Calculated properties

| compound | system | functional | remark | result |
|---|---|---|---|---|
| reaction cyclo[CH2CH2CH2CH2CH2CH]* → cyclo[CH2CH2CH2CH2CHCH]* + H* on Si/Ti-terminated C54-TiSi2(131) (axes a < b < c) | - | rev-vdW-DF2 | this method missed its lab check | reaction barrier measured from the adsorbed reactant 0.78 eV |
| Al(CH3)2Cl* → Al(CH3)2* + Cl* on Al/Cu-terminated η2-CuAl(001) (axes b < c < a) | - | rev-vdW-DF2 | this method missed its lab check | reaction barrier measured from the adsorbed reactant 0.46 eV; transition-state energy referenced to the vapour-phase reactant -1.15 eV |
| the reaction SiH2Cl2* → SiHCl2* + H* on Si-terminated tetragonal WSi2(112) precovered with 8.0 Cl per nm² | 1.24 nm² cell | rev-vdW-DF2 | this method missed its lab check on clean surfaces' barriers; the surface itself rearranges; the layer rearranges into a lower form than its reference; the layer has a lower arrangement that the search missed; counts from the reactant's rearranged layer; the top may be too high, as its layer is in a higher form than the reactant's; may include a further rebuilding of the surface | reaction barrier measured from the adsorbed reactant 2.16 eV |
| the reaction CH2CH* → CH2* + CH* on Si/Ti-terminated Ti5Si3(0001) | - | optB88-vdW//rev-vdW-DF2 | the same calculation in rev-vdW-DF2 missed its lab check; the program warned about an electronic state | reaction barrier measured from the adsorbed reactant 1.00 eV |
| CHCHCCO* → CHCHC* + CO* on Rh(100) | - | optB88-vdW//rev-vdW-DF2 | the same calculation in rev-vdW-DF2 missed its lab check | reaction barrier measured from the adsorbed reactant 0.53 eV |
| reaction Al(CH3)2Cl* → Al(CH3)2* + Cl* on Al-terminated RuAl(100) precovered with 1.9 dmbd per nm² | 1.61 nm² cell, dmbd: 2,3-dimethylbutadiene | r²SCAN+rVV10//rev-vdW-DF2 | the same calculation in rev-vdW-DF2 missed its lab check on clean surfaces' barriers; the barrier may be too high, as the path starts above the reactants' lowest state; the saddle has no imaginary mode on a rigid slab | reaction barrier measured from the adsorbed reactant 0.91 eV; transition-state energy referenced to the vapour-phase reactant -0.90 eV |
| the reaction cyclo[CH(CH3)CH2CH2CH2CH2]* → cyclo[C(CH3)CH2CH2CH2CH2]* + H* on Ir(100) | - | r²SCAN+rVV10//rev-vdW-DF2 | the same calculation in rev-vdW-DF2 missed its lab check | reaction barrier measured from the adsorbed reactant 0.52 eV; transition-state energy referenced to the vapour-phase reactant -0.51 eV |
| the reaction NiCp(NO)* → Ni(Cp)* + NO* on Ni-terminated δ-Ni2Si(100) (axes b < a < c) precovered with 5.7 CH3 per nm² | 1.05 nm² cell | rev-vdW-DF2 | this method missed its lab check on clean surfaces' barriers; the layer rearranges into a higher form than its reference, and a lower one may exist; DFT didn't follow the whole path | reaction barrier measured from the adsorbed reactant 0.82 eV; transition-state energy referenced to the vapour-phase reactant -0.65 eV |
| the reaction MoCp(CO)2(NO)* → MoCp(CO)(NO)* + CO* on Mo(321) precovered with 10.8 H per nm² | 1.67 nm² cell | optB88-vdW//rev-vdW-DF2 | the same calculation in rev-vdW-DF2 missed its lab check on clean surfaces' barriers; an adsorbed state may be short-lived | reaction barrier measured from the adsorbed reactant 0.51 eV |
| bond-breaking step CH3CH2I* → C2H5* + iodine adatom on ruthenium (0001) with a preadsorbed CH2CHCHCH2 density of 2.0 nm⁻² | 1.02 nm² cell | rev-vdW-DF2 | this method missed its lab check on clean surfaces' barriers; the barrier may be too low, as DFT didn't follow the whole path | reaction barrier measured from the adsorbed reactant 0.21 eV; reverse barrier height, Eb,rev, from products at infinite separation on the surface 1.87 eV |
| bond-breaking step that turns adsorbed CH3C(C)NH2 into adsorbed CH2C(C)NH2 plus hydrogen adatom on Co/Si-terminated CoSi2(110) | - | r²SCAN+rVV10//rev-vdW-DF2 | the same calculation in rev-vdW-DF2 missed its lab check; the barrier may be too low, as DFT didn't follow the whole path | reaction barrier measured from the adsorbed reactant 1.10 eV |
| Cl transfer to the surface (Al(CH3)3Cl* → Al(CH3)3* + Cl*) on the Al-terminated Al3Ta(110) slab with a preadsorbed C layer of 8.6 atoms nm⁻² | 1.4 nm² cell | RPBE//rev-vdW-DF2 | the surface itself rearranges; the layer rearranges into a lower form than its reference; the layer has a lower arrangement that the search missed; counts from the reactant's rearranged layer; may include a further rebuilding of the surface | reaction barrier measured from the adsorbed reactant 0.33 eV |
| reaction CHC* → CH* + C* on Al-terminated D023-ZrAl3(110) | - | rev-vdW-DF2 | this method missed its lab check; the saddle has no imaginary mode on a rigid slab | reaction barrier measured from the adsorbed reactant 1.23 eV |
| the reaction Al(N(CH3)2)3* → Al(N(CH3)2)2* + N(CH3)2* on Al/Ni-terminated NiAl(110) precovered with 2.4 Me-amd per nm² | 1.64 nm² cell, Me-amd: N,N'-dimethylacetamidinate | optB88-vdW//rev-vdW-DF2 | the same calculation in rev-vdW-DF2 missed its lab check on clean surfaces' barriers; the saddle has no imaginary mode on a rigid slab | reaction barrier measured from the adsorbed reactant 1.02 eV; coverage-induced shift of the transition-state energy from its clean-surface value, both relative to the gas phase 1.45 eV |
| the reaction SiHCl3* → SiHCl2* + Cl* on Co/Si-terminated CoSi(100) precovered with 1.9 (EtCp) per nm² | 1.56 nm² cell | RPBE//rev-vdW-DF2 | it may split as it lands; DFT didn't follow the whole path; the reactant is unbound in this method, so this means little | reaction barrier measured from the adsorbed reactant 0.38 eV |
| reaction ScCp3* → ScCp2* + (Cp)* on Sc/Si-terminated ScSi(010) (axes c < a < b) | - | rev-vdW-DF2 | this method missed its lab check; an adsorbate's ring lies on the surface, and has nearly left its metal; only an estimate, as no saddle converged | reaction barrier measured from the adsorbed reactant 0.04 eV |